Calculated properties

According to PBE, B20 NiSi [P213] has a unit-cell parameter a of 4.518 Å.